Simulation summary

- a-SiO2 with a surface OH coverage of 4.1 per nm², reaction O-H* + Mo(C6H6)2 → O-Mo(C6H6)(C6H6·H)* at a full inhibitor layer of acetic acid (bound by AcOH + OH* → C2H3O2* + H2O; 3.4 per nm²), less one molecule per cell,, 1.45 nm² cell, gas at 10 Pa: transition-state theory on HSE06-D3(BJ)//r2SCAN+rVV10 (remark: not checked against measurements; a spectator ligand has slipped on or left its metal; a structure isn't fully relaxed; an unconfirmed saddle; one patch of a glass that a learned potential made; the product can fall back, so it assumes a further step that takes 1 s; the slab has a lower form; with estimated vibrations) lg(r_net / s⁻¹) per site, competing pathways excluded, T = 150 °C -22.1, lg(r_net / s⁻¹) per site, competing pathways excluded, T = 250 °C -20.6, lg(r_net / s⁻¹) per site, competing pathways excluded, T = 350 °C -19.5